* BaSrLa2I10 (space group C2): PBEsol (remark: doubtful: the cell and its end members may not have kept one structure) mixing enthalpy with respect to C2/c BaLaI₅ and C2/c SrLaI₅ 0.822 meV per atom
* MgCd₃Te₄ (space group P-43m): DD-r2SCANH theoretical lowest direct band-gap energy E_dir 2.333 eV
* YZn₂Ge (space group P4/mmm): HSE06 theoretical E_g 0.0 eV
* cadmium diarsenide (space group I4₁22): LDA cell volume per atom 24 Å³/atom
* MgHg₃Te₄ (space group P-4m2): r2SCAN (remark: without LO-TO splitting) top zone-centre optical mode 258 cm^-1
* Cd2PbS2Te (space group I-4m2): HSE06 theoretical E_g 1.7 eV
* CsRb₃C₄N₄ (space group Fmm2): PBEsol cell volume per atom 27 Å³/atom
* V₂Ru₃Zn (space group P4/mmm), uniaxial ε_[001] = -2.4%, ε_⊥ = 0: BEEF-vdW average DOS within approximately ±0.2 eV of the Fermi level 0.733 states/eV per atom
* Mo₂Ru (space group Fd-3m): WC theoretical E_g 0.0 eV
* BaNaMg₂In₂ (space group P-3m1), lattice parameters set to BaCaMg₂In₂ values: PBEsol product of resistivity and electron mean free path along the c direction 29.44 10⁻¹⁶ Ω m²
* Ga₂Al₃P₅ (space group R3m): LDA theoretical E_g 1.3 eV
* CaRu₂Al₃ (space group P4/mmm): LDA formation energy from the elements -0.5 eV/atom
* iron thiogallate (space group C2/m): rVV10 average of the 6 shortest interatomic distances from the Fe site 2.343 Å
* Pd₂AuAl (space group P4/mmm): HSE06 elastic tensor component C13 142.3 GPa, elastic tensor component C33 193.2 GPa, elastic tensor component C44 74.76 GPa, Hill-averaged Poisson ratio 0.361, longitudinal sound velocity v_l (polycrystalline) 4.310 km/s, shear sound speed (polycrystalline) 2.007 km/s
* Ag₄Sn₂S₂Te₃Se (space group P1): vdW-DF2 cell volume per atom 33 Å³/atom
* Sc₃Sb₂Se (space group P-3m1): WC formation energy from the elements -1.2 eV/atom